Relaxed structures from a DFT study of interstitial P in Al2SbAs (P-4m2)

They can include metastable forms and reference structures, such as a clean host or a free molecule. Learned potentials proposed many of the starting structures, and made any amorphous part.

A periodic cell (Al24As12PSb12, charge -2, net moment 1 μB), relaxed in DD-RSH-CAM:
49
Lattice="-4.1789 -8.3578 -5.9181 4.1789 -8.3578 5.9181 -8.3578 4.1789 5.9181" pbc="T T T"
Al -4.172 -6.324 -4.142
P -4.125 -8.378 -2.981
As -6.45 -6.132 -2.974
Al -6.182 -8.393 -1.793
Al -2.125 -8.334 -1.737
Al -2.001 -12.616 -1.575
Al -6.387 -4.143 -1.582
Al -2.027 -4.044 -1.533
Sb -8.25 -8.39 -0.094
Sb -4.226 -4.218 -0.064
Sb -0.06 -8.363 -0.026
Sb 0.034 -12.627 0.077
Sb -4.167 -8.344 0.061
Sb -8.419 -4.159 0.088
Al 0.018 -6.258 1.547
Al -0.033 -10.462 1.562
Al -4.181 -10.434 1.598
Al -8.263 -6.356 1.567
Al -4.147 -6.256 1.612
Al -4.252 -2.158 1.554
Al -8.351 -2.017 1.627
Al 0.043 -2.046 1.756
As -2.047 -6.294 2.935
As -2.231 -2.271 2.905
As -6.262 -10.456 2.96
As -2.099 -10.442 2.963
As 2.035 -10.396 2.954
As -10.24 -6.438 2.982
As -6.217 -6.268 2.978
As -6.278 -2.087 2.976
As -10.324 -1.861 3.03
Al -6.291 -12.547 4.314
Al -6.27 -8.367 4.333
Al -2.063 -8.354 4.294
Al 2.073 -8.331 4.29
Al -6.296 -4.178 4.339
Al -2.154 -4.239 4.303
Al -6.253 0.001 4.344
Sb -0.017 -4.127 5.842
Sb 0 -8.351 5.935
Sb -4.146 -8.341 5.893
Sb -4.205 -4.203 5.945
Sb -8.308 0.082 5.987
Al -4.235 -6.279 7.536
Al -0.09 -6.189 7.463
Al -4.163 -2.076 7.489
As -6.26 -2.103 8.844
As -2.136 -6.28 8.869
Sb -4.204 -4.19 11.771

A periodic cell (Al24As12PSb12, atomic moments summing to 0.5 μB), relaxed in r2SCAN+rVV10:
49
Lattice="-4.1789 -8.3578 -5.9181 4.1789 -8.3578 5.9181 -8.3578 4.1789 5.9181" pbc="T T T"
As -6.535 -6.286 -2.928
P -2.989 -6.774 -2.496
Al -2.062 -12.606 -1.552
Al -6.283 -8.378 -1.596
Al -6.305 -4.195 -1.593
Al -2.044 -3.879 -1.637
Al -2.173 -8.692 -1.531
Sb -4.144 -4.212 -0.073
Sb -8.338 -8.365 0.027
Sb -0.041 -0.017 0.03
Sb 0.014 -12.608 0.08
Sb -4.243 -8.468 0.081
Sb -8.356 -4.169 0.065
Al -0.006 -6.262 1.528
Al -4.03 -2.126 1.539
Al -7.892 -2.029 1.492
Al -0.041 -10.43 1.555
Al -8.283 -6.287 1.622
Al -4.139 -6.299 1.551
Al 0.063 -2.126 1.592
Al -0.303 -14.715 1.674
Al -4.243 -10.524 1.66
As -9.919 -1.202 2.445
As 2.03 -10.218 2.918
As -10.392 -6.44 2.933
As -2.054 -6.241 2.906
As -6.308 -10.479 3.021
As -2.113 -10.465 2.95
As -6.203 -6.305 2.982
As -6.002 -2.103 3.007
As -1.999 -2.104 2.953
Al -2.024 -8.332 4.226
Al 2.071 -8.238 4.325
Al -6.227 -4.209 4.321
Al -2.064 -4.178 4.309
Al -6.234 -0.001 4.336
Al -6.297 -12.529 4.398
Al -6.245 -8.398 4.38
Sb -4.056 -8.289 5.841
Sb -8.379 -4.175 5.842
Sb -0.012 -8.363 5.914
Sb -4.15 -4.174 5.917
Sb -0.004 -4.205 5.928
Sb -8.347 0.007 5.882
Al -0.184 -6.286 7.508
Al -4.228 -6.244 7.518
Al -4.183 -2.097 7.522
As -6.286 -2.06 8.842
As -2.19 -6.259 8.934

A periodic cell (Al24As12PSb12, atomic moments summing to 0.5 μB), relaxed in r2SCAN+rVV10 with forces of up to 0.12 eV/Å left:
49
Lattice="-4.1789 -8.3578 -5.9181 4.1789 -8.3578 5.9181 -8.3578 4.1789 5.9181" pbc="T T T"
As -5.718 -7.175 -3.593
P -7.131 -5.852 -2.451
Al -2.082 -12.562 -1.577
Al -6.25 -8.534 -1.647
Al -2.052 -8.37 -1.587
Al -2.081 -4.132 -1.554
Sb -4.182 -12.528 0.012
Sb 0.014 -12.524 0.025
Sb -8.343 -8.335 -0.037
Sb -4.178 -8.33 -0.046
Sb -4.211 -4.172 -0.033
Sb -8.424 -4.081 0.082
Al 0.501 -14.662 1.447
Al -4.221 -10.401 1.558
Al -0.037 -10.431 1.623
Al -4.198 -6.259 1.571
Al -0.005 -6.28 1.597
Al -8.337 -6.244 1.575
Al -4.112 -2.103 1.593
Al 0.038 -2.095 1.609
Al -8.255 -2.009 1.649
As -6.288 -10.441 2.934
As -2.144 -10.298 2.925
As -2.102 -6.288 2.932
As 2.003 -10.418 3.01
As -10.411 -6.282 2.979
As -6.261 -6.268 2.95
As 2.086 -6.267 2.96
As -2.048 -2.265 2.965
As -6.178 -2.081 2.968
As -10.234 -2.052 3.065
Al -6.207 -12.568 4.223
Al -6.271 -8.354 4.305
Al -2.092 -4.28 4.334
Al -6.252 -4.173 4.302
Al -6.278 0.008 4.311
Al -2.179 -12.238 4.387
Al -2.08 -8.295 4.351
Al 2.091 -8.319 4.358
Sb -4.192 -8.338 5.914
Sb -8.33 -4.188 5.926
Sb -4.189 -4.177 5.922
Sb -8.336 -0.005 5.941
Sb 0.011 -8.313 5.98
Al -4.345 -6.256 7.502
Al -4.194 -2.072 7.486
Al -0.223 -6.208 7.571
As -2.298 -6.295 8.843
Sb -4.072 -4.247 11.741
